First-principles data

## TaNbWC3 (P3m1)
r2SCAN results
remark: doubtful: the k-mesh, or the interpolation on it, may be too coarse
DOS near EF (about ±0.2 eV): 0.393 states/eV per atom

## Co2Mn2N (No. 65), +0.5% strain applied along the [100] axis
PBE results
DOS near EF (about ±0.2 eV): 0.716 states/eV per atom
highest spin moment of any atom: 2.507 Bohr magnetons
energy difference ΔE with respect to the unstrained lattice: 0.157 meV/atom
applied uniaxial stress (σ > 0 for tension): 0.816 GPa

## NiRu2 (No. 164)
r2SCAN results
DOS near EF (about ±0.2 eV): 1.327 states/eV per atom
average Fermi velocity: 3.836 10⁵ m/s

## FeCoSe2 (No. 115)
rev-vdW-DF2 results
remark: doubtful
DOS near EF (about ±0.2 eV): 0.488 states/eV per atom

## rock-salt TaC (Fm-3m)
LDA results
DOS near EF (about ±0.2 eV): 0.324 states/eV per atom
average Fermi velocity: 9.342 10⁵ m/s

## Sn2AsBr (Amm2), at 2 GPa
LDA results
remark: doubtful
DOS near EF (about ±0.2 eV): 0.209 states/eV per atom

## IrVSi2 (No. 26)
rev-vdW-DF2 results
DOS near EF (about ±0.2 eV): 0.490 states/eV per atom

## ZnPtTi2 (No. 123)
vdW-DF results
DOS near EF (about ±0.2 eV): 1.004 states/eV per atom
average Fermi velocity: 2.858 10⁵ m/s

## CoRhAsBi (No. 156)
PBEsol results
DOS near EF (about ±0.2 eV): 0.695 states/eV per atom
average Fermi velocity: 4.386 10⁵ m/s

## Co4Al3Fe (P4/mmm), +3% biaxial strain in the (100) plane
rev-vdW-DF2 results
remark: doubtful
DOS near EF (about ±0.2 eV): 0.355 states/eV per atom
near-EF spin polarization: 36.49 %

## WAsI (No. 187)
r2SCAN results
DOS near EF (about ±0.2 eV): 0.910 states/eV per atom

## GaSbP2 (No. 115), at the lattice parameters of GaAlP2
LDA results
DOS near EF (about ±0.2 eV): 0.587 states/eV per atom

## RhIr (No. 164), at the lattice parameters of IrPt
PBE results
DOS near EF (about ±0.2 eV): 1.543 states/eV per atom

## Al2Cu2Pd2Au3 (No. 156)
PBE results
DOS near EF (about ±0.2 eV): 0.343 states/eV per atom

## PdNiSi2 (P21), -2.25% uniaxial strain along [001], other dimensions held
LDA results
DOS near EF (about ±0.2 eV): 0.307 states/eV per atom

## Cr2VN3 (No. 155), at the lattice parameters of VW2N3
TPSS results
DOS near EF (about ±0.2 eV): 0.569 states/eV per atom
near-EF spin polarization: 68.12 %
highest spin moment of any atom: 1.176 Bohr magnetons